crystal  symmetry  system  functional  remark  result  measured
rhombohedral NaO2Sb  R-3m, No. 166  -  SevenNet-l3i5 (machine-learned potential)  -  GH 34.69 GPa; VRH Young's modulus 89.42 GPa; Γ-point frequency of the computational cell's topmost phonon branch 406.3 cm^-1; Poisson's ratio (Hill) 0.289; longitudinal wave speed cL in a polycrystal 4.798 km s⁻¹; polycrystalline shear wave velocity 2.615 km s⁻¹  -
monoclinic Ge2NiPt  P21/m, No. 11  -  DFT (PBEsol)  -  average DOS within approximately ±0.2 eV of the Fermi level 0.367 states/eV per atom  -
Ga8SnGeO16  P-1  -  r2SCAN meta-GGA  -  theoretical lowest direct band-gap energy E_dir 2.850 eV  -
monoclinic OSZn2  Cm, No. 8  shear strain of +1.5% between the [001] and [100] directions  DFT (PBEsol)  -  theoretical energy gap 1.20 eV  ZnO0.5S0.5 (alloy): band gap 2.6 eV (film)
cubic SrF2  Fm-3m  -  DFT (PBE)  -  enthalpy of formation -3.94 eV per atom  formation enthalpy -289 kcal/mol (298 K)
HfSeO  -  sheet, +1% biaxial strain in its plane  DFT (PBEsol)  without LO-TO splitting  highest-frequency Γ mode without LO–TO splitting 445 cm^-1  -
EuZn2Sb2  P-3m1  at 6 GPa  r2SCAN meta-GGA  doubtful  average DOS within approximately ±0.2 eV of the Fermi level 0.224 states/eV per atom; spin polarization around the Fermi energy 78.47 %  -
Mo3ReS8  Pmm2  -  PBE+D3(BJ)  -  volume per atom 17.1 Å³ per atom  -